Within r²SCAN+rVV10, iPrOH adsorbed on chlorinated monoclinic HfO2(-111), with 2.3 terminal Cl and 6.9 bridging Cl per nm² (undissociated, 0.76 molecules/nm²) is found to have a shortest bond from adsorbate O to surface Hf of 2.41 Å, a shortest hydrogen bond (O-H···Cl, from the adsorbate's H to the acceptor) of 2.19 Å, a largest change in C-O bond length on adsorption of 0.028 Å and a largest change in O-H bond length on adsorption of 0.019 Å.